{"compound": "hydroxylated ZrO2(-111) in the monoclinic phase, with 4.5 bridging OH/nm²", "system": "Mo(CO)6 adsorbed, surface cell area 1.33 nm²", "method": "r2SCAN+rVV10", "change in the cell's dipole moment on adsorption (positive if its positive end points outward) [e Å]": 0.16, "ΔZPE for adsorption [eV]": 0.02, "harmonic-limit adsorption entropy at 250 °C, 1 bar [J/(mol K)]": -174}